Task: estimate the r2SCAN meta-GGA result for the (100) surface of Bi2(SO4)3 (No. 15) (O termination above O, from the bulk band edges).
Answer: electron affinity χ 3.2 eV

Q: What does HSE06 hybrid DFT give for the (111) surface of Cs3Co(NO2)6 (No. 202) (half a layer of Cs termination above 3 O, from the bulk band edges)?
A: The electron affinity χ is 1.8 eV.

Task: estimate the r2SCAN meta-GGA result for the (110) surface of MgSc2S4 (Fd-3m) (ending in half a plane of S over half a plane of Sc, half a plane of S and MgScS2, from the bulk band edges).
Answer: electron affinity χ 4.5 eV

Task: estimate the HSE06 hybrid DFT result for the (001) surface of C6H8Li2O4 (P-1) (ending in H over H and 2 H, from the bulk band edges).
Answer: electron affinity χ 0.2 eV

Q: What does r2SCAN meta-GGA give for the (110) surface of LiCaMgSiN3 (No. 12) (N termination above LiCa, from the bulk band edges)?
A: The electron affinity χ is 0.3 eV.

Q: What does HSE06 hybrid DFT give for the (010) surface of In2CrTiF8 (No. 2) (half a layer of In termination above 2 F, from the bulk band edges)?
A: The electron affinity χ is 2.4 eV.

Q: What does r2SCAN meta-GGA give for the (110) surface of NaInW2O8 (No. 13) (half a layer of O termination above half a layer of O, WO, In, half a layer of O and 2 O, from the bulk band edges)?
A: The electron affinity χ is 4.5 eV.

Task: estimate the r2SCAN meta-GGA result for the (001) surface of TlH2PO4 (No. 14) (O termination above H, O and Tl, from the bulk band edges).
Answer: electron affinity χ 2.8 eV

Task: estimate the r2SCAN+rVV10 result for the (100) surface of AgInGa4Te8 (No. 5) (Te (out of GaTe2) termination above GaTe (out of GaTe2) and Te, from the bulk band edges).
Answer: electron affinity χ 4.7 eV

Task: estimate the HSE06 hybrid DFT result for the (10-1) surface of Sr2SnGeTe4 (P2/m) (ending in Te over SrSn, from the bulk band edges).
Answer: electron affinity χ 2.5 eV

Task: estimate the r2SCAN meta-GGA result for the (001) surface of monoclinic CaGa2O4 (2 O termination above O, O, CaGa, CaGa, Ga, Ga, O, O, 2 O, 2 O, O, O, Ga, Ga, CaGa and Ga, from the bulk band edges).
Answer: electron affinity χ 3.4 eV

Q: What does HSE06 hybrid DFT give for the (010) surface of BaMg2(BO3)2 (No. 2) (O termination above O and MgB, from the bulk band edges)?
A: The electron affinity χ is 1.2 eV.

Task: estimate the HSE06 hybrid DFT result for the (20-1) surface of Ba2UO2(PO4)2 (No. 12) (Ba termination above O, from the bulk band edges).
Answer: electron affinity χ 2.1 eV

Task: estimate the HSE06 hybrid DFT result for the (100) surface of K3SbSe3 (No. 198) (Se termination above 2 K, from the bulk band edges).
Answer: electron affinity χ 1.6 eV

Q: What does HSE06 hybrid DFT give for the (011) surface of SnGe3O8 (Immm) (ending in 2 O over SnGe, from the bulk band edges)?
A: The electron affinity χ is 6.0 eV.

Task: estimate the HSE06 hybrid DFT result for the (01-12) surface of Ga7Te10 (No. 155) (2 Ga termination above Te, from the bulk band edges).
Answer: electron affinity χ 3.5 eV